First-principles data

We ran SevenNet-0 (machine-learned potential) on Sc2GaPO7 (Cm) (remark: doubtful: the cell and its end members may not have kept one structure) and found that its energy relative to the composition-weighted average of Ga3PO7 and Sc3PO7 in their R3m forms is -16.26 meV atom⁻¹.